Calculated properties

compound	space group	system	functional	remark	γ_surf [J/m2]
Cs2Pt	P-3m1	(10-12) surface	r2SCAN meta-GGA	perhaps lowered by a distortion	0.1
Cr6Co3NiSi2C2	Pmm2	(001) surface	r2SCAN meta-GGA	-	1.6
Ca2MnAl3	R-3m	(20-25) surface	r2SCAN meta-GGA	-	1.1
MnTcO3	R3c	(0001) surface	r2SCAN meta-GGA	may be polar	1.5
VBN2	R3m	(01-12) surface	r2SCAN meta-GGA	may be polar	1.9
cesium silver iodide (Cs3AgI2)	#164	(11-20)-oriented surface	r2SCAN meta-GGA	-	0.1
barium iron oxide (Ba3Fe2O8)	#12	(001)-oriented surface	r2SCAN meta-GGA	-	0.4
wurtzite-derived Mg2SbN3	-	(110)-oriented surface	r²SCAN+rVV10	-	1.9
beryllium vanadium oxide (BeV2O6)	#153	(11-21)-oriented surface	r2SCAN meta-GGA	-	0.8
barium scandium oxide (Ba3Sc4O9)	#148	(01-12)-oriented surface, another termination	r2SCAN meta-GGA	-	0.9
scandium sulfide (Sc2S3)	#167	(0001)-oriented surface	r2SCAN meta-GGA	-	0.2
tungsten rhenium cobalt boride (WReCo2B2)	#31	(112)-oriented surface, NM calculation	r2SCAN meta-GGA	-	3.2
Ti3W5Ru2 intermetallic	#123	(001)-oriented surface	r2SCAN meta-GGA	-	2.9
GaGe2Bi	#122	(112)-oriented surface	r²SCAN+rVV10	-	0.7
Ti4MnGaAl2	Pmmm	(210) surface	r2SCAN meta-GGA	-	2.0
Cs6Ba2CaI12	R-3	(02-21) surface	r2SCAN meta-GGA	-	0.1